First-principles data

Formula & Symmetry & Case & Theory & Remark & Result \\
\hline
SnBiSbTe4 & C2/m & sheet, 1 layer & rVV10 & doubtful & ionisation energy 5.20 eV \\
ordered Cd$_{0.5}$Hg$_{0.5}$Se$_{0.5}$Te$_{0.5}$ & #156 & - & DFT (PBEsol) & doubtful: it includes the strain energy of another functional's geometry & formation energy from the elements -0.28 eV/atom \\
ordered HfSSe$_{0.5}$Te$_{0.5}$ & #156 & Y incorporated on the Hf sublattice (6-fold site), 1 of 8 replaced & MACE-MPA-0 (machine-learned potential) & doubtful: it includes the strain energy of another functional's geometry & substitutional energy -0.26 eV \\
GeSi3 & P3m1 & (11-20) surface, 9.6 Å film, hydrogen-capped & DFT (PBEsol) & - & ionisation energy 4.63 eV \\
Si & #12 & neutral Si vacancy (site 4 of 4), simulation box of 48 atoms & r2SCAN meta-GGA & doubtful: the moment doesn't fit the electron count, so bands are partly filled on this k-mesh & net μ$_{spin}$ per cell 1 μB; largest local spin magnetic moment μ$_{spin}$ 0.210 μB \\
Ge$_{2}$N$_{4}$Si & #11 & (010) surface, 6.1 Å thick & DFT (PBE) & - & ionisation energy 6.17 eV \\
NaCuAs (sodium copper arsenide) & #194 & neutral Na monovacancy, simulation box of 24 atoms & DFT (PBE) & - & DOS within ~0.4 eV of E$_{F}$ 0.627 states/eV per atom \\
MgO$_{4}$SiZn & #74 & Li incorporated on the Zn sublattice, 1 of 4 replaced & r²SCAN+rVV10 & doubtful: the moment doesn't fit the electron count, so bands are partly filled on this k-mesh & net μ$_{spin}$ per cell 0.820 μB; largest local spin magnetic moment μ$_{spin}$ 0.088 μB \\